According to DFT-PBEsol, CdGa4P4S (R3m) has a calculated minimum vertical band gap of 1.441 eV.